First-principles data

ZnV2O6 in Pbcn, orthorhombic, vanadium self-interstitial by DD-RSH-CAM → ε(0/-) − Ev 2.14 eV, Ec − ε(0/-) 2.06 eV
Bi3TaO7 (010) in C2221, orthorhombic, top layer O (out of 4 O), then 2 Bi, 3 O (out of 4 O) and 2 O by r2SCAN → E − E_VBM of occupied surface states 0.18 eV, energy separation of unfilled surface states below the conduction-band bottom 0.43 eV, isotropic part of the surface stress tensor (positive for tension) 0.3 N/m
Ba3ZnAl4 (010) in Pmmn, orthorhombic, top layer Ba, then Al by r2SCAN → E_surf 0.52 J/m²
CrO3 in Ama2, orthorhombic, Li at an interstitial site by r2SCAN+rVV10 with HSE06 band edges (remark: further charges may be stable) → no. of unpaired electrons for defect charge +1 0.00, no. of unpaired electrons for defect charge 0 1
Rb2Te3 in Pnma, orthorhombic, Sb substituting for Te, Wyckoff position 4c at (0.38, 0.25, 0.17) by r2SCAN+rVV10 with HSE06 band edges → free-to-bound emission linewidth at 300 K (hole capture in charge state -1) 0.25 eV
Rb2PdC2 in P-3m1, (10-10) surface, ending in Rb over PdC2, from the bulk band edges by HSE06 → VBM depth below vacuum 2.64 eV
Na14Mn2O9 (2-1-11) in P-3, trigonal, top layer Na, then Na and Na3Mn by r2SCAN+U → local magnetic moment of the topmost Mn atoms 3.86 μB
BN in F-43m, C migration by the interstitial mechanism, zinc-blende, charge 0 by HSE06 → migration barrier in all three dimensions 1.75 eV
BaW2O6 (11-1) in C2/m, monoclinic, top layer 2 O, then W by r2SCAN+U → E_surf 0.53 J/m²
TiS in P-6m2, hexagonal, dilute Cu impurity by r2SCAN (remark: it replaces Ti) → ΔH_sol at saturation 2.03 eV, ΔV on adding the solute 2.8 Å³ per solute atom, strongest impurity–vacancy binding energy (vacancy on a neighbouring site) 0.52 eV
beta1-Cu3Al in Fm-3m, cubic, dilute Ca impurity by r2SCAN (remark: it replaces Al; with a chemical potential of -0.61 eV for the replaced atom) → solution energy relative to the elemental solute 1.44 eV
Ir5ZnIn2B2 in P4/mbm by r2SCAN → calculated electronic band gap 0.00 eV
antifluorite K2PdCl6, neutral vacancy on the Pd sublattice, Pd-rich conditions by r2SCAN (remark: ends as Cl on Pd's site beside a vacancy of Cl) → total moment difference (final − initial) 0.0 μB
monoclinic LaVO4, vanadium-on-La antisite by HSE06 (remark: further charges may be stable) → ε(-/2-) − Ev 4.67 eV, Ec − ε(-/2-) 0.48 eV
ordered SnTe0.75Se0.25 (010) in Cmmm, orthorhombic, top layer half a layer of Sn2Te2, then Sn2TeSe by r2SCAN+rVV10 → E_surf 0.41 J/m²
Ag2FeSnS4 in I-42m, tetragonal, Ag_i migration, ion charge: 1, path: the easiest by r2SCAN on a learned potential's paths → migration energy barrier 0.04 eV